Calculated properties

Task: estimate the r²SCAN result for Y2Ir2Ga (C2/c).
Answer: field gradient Vzz (Ir) -32.8 ×10²¹ V/m², field gradient's asymmetry (Ir) 0.85, quadrupole coupling size (Ir) 648 MHz and highest NQR line (Ir) 361 MHz

Q: What does r²SCAN give for BaIrF6 (R-3)?
A: The field gradient Vzz (Ir) is -42.3 ×10²¹ V/m² and the field gradient's asymmetry (Ir) is 0.07.

Q: What does r2SCAN+U give for NiIrAsO6 (P-31c)?
A: The field gradient Vzz (Ir) is 3.86 ×10²¹ V/m² and the field gradient's asymmetry (Ir) is 0.00.

Task: estimate the r²SCAN result for GdPtGe2 (Immm).
Answer: field gradient Vzz (Pt) 7.35 ×10²¹ V/m² and field gradient's asymmetry (Pt) 0.93